Simulation summary

wurtzite GaN (P63mc), Li on Ga's site next to Mn on Ga's site, charge +1, spin 1/2, about Cs symmetry, nucleus: Mn with 4 N at 1.72 to 1.83 Å, part of the defect and with the most spin by DD-PBE0 on HSE06 geometries (remark: not checked against measurements; the ground state is unsure; may not be the lowest state of this charge; may be spin-contaminated) → nuclear quadrupole coupling constant of ⁵⁵Mn 13.9 MHz